Calculated properties

Task: estimate the ωB97M-V//r2SCAN+rVV10 result for H2 adsorbed on a full inhibitor layer of trimethoxy(phenyl)silane (bound by SiPh(OMe)3 + H* → SiC8H11O2* + CH4O; 2.1 per nm²) on amorphous SiO2 film surface with an areal OH density of 4.1/nm² (1.45 nm² of surface per supercell) (remark: r2SCAN+rVV10 missed its lab check on layers' densities and losses; one patch of a glass that a learned potential made; the slab has a lower form).
Answer: E_ads of the molecule (negative = bound) -0.05 eV

Task: estimate the r2SCAN+rVV10 result for a C atom (in C6H16HfN2; bonded to 3 H and N; one of 2 alike) of the adsorbed product of the step O-H* + O-Hf(NEtMe)3* → (O)2Hf(NEtMe)2* + HNEtMe (earlier: Hf(NEtMe)4 binds at O-H and loses NEtMe as HNEtMe) on hydroxylated α-Al2O3(0001) (15.3 bridging OH/nm²) (adsorbed at a surface density of 0.73 × 10¹⁴ per cm²) (remark: the product may have lower forms).
Answer: shortest C-H bond distance 1.09 Å, maximum C–H bond length 1.11 Å, length of the C–N bond 1.45 Å and height z (z = 0 at the top heavy atom of the adsorbate-free surface) 3.0 Å

Task: estimate the DD-r2SCAN result for the (Ti_Hf–F_i) defect complex in monoclinic hafnium oxide (lowest formation energy configuration for each q) (remark: not checked against measurements).
Answer: relaxation volume at charge -2, Fermi level at the top of the valence band 3.1 Å^3 and relaxation volume in charge state -2 with the Fermi level at the conduction band minimum 0.6 Å^3

Q: What does rev-vdW-DF2 with HSE06 band edges give for Ru on Al's site in GaAl7N8 [Cm] (an ordered alloy, on the 4b site with 4 N neighbours at a mean 1.89 Å, with the pure elements as reservoirs) (remark: not checked against measurements)?
A: The ΔHf (EF = E_VBM + Eg/2) is 6.62 eV and the lowest-formation-energy charge state at midgap is 1 e.

Q: What does PBEsol on rescaled r2SCAN geometries give for a free-standing (001) slab, 1.07 nm thick, of orthorhombic titanium disilicide (TiSi2) [Fddd, no. 70] (a shortest and c longest, 5 atomic planes, 5.1 ordered H adatoms per nm² on the top side, I ∥ [1-10] at 300 K) (remark: not checked against measurements)?
A: The ballistic conductance normalised to width is 4.43 G₀/nm, the Sharvin conductance per unit area is 0.323 ×10¹⁵ S/m², the Sharvin conductance per unit area relative to the bulk value is 0.518 and the σ/σ_bulk (same constant τ) is 0.280.

Task: estimate the HSE06 ΔSCF on r2SCAN+rVV10 geometries result for a C atom (in C6H18HfN3; bonded to 3 H and N; one of 6 alike) of the adsorbed product of the step O-H* + Hf(NMe2)4 → O-Hf(NMe2)3* + HNMe2 on hydroxylated bixbyite In2O3(111), with 3.4 bridging OH per nm² (coverage 0.56 per nm²) (remark: its lab check passed, but had no case like this; the product may have lower forms).
Answer: C 1s BE (vs. E_vac of the adsorbate-free surface, one-point calibration to experiment) 289.57 eV

Q: What does r2SCAN+rVV10 give for the etch step *PtCl + *Cl → PtCl2(g) (the Pt is an adatom, and takes Cl from the terrace) on Pt(111) with 0.9 Cl per nm² on its terrace (1.07 nm² cell) (remark: its electronic state is in doubt; the open-shell product is less sure)?
A: The ΔZPE of reaction with the products at infinite separation is -0.02 eV.

Task: estimate the ωB97M-V//ωB97X-D3(BJ) result for gaseous Rh(EtCp)(CO).
Answer: singlet–triplet gap (ET − ES) 6.3 kJ/mol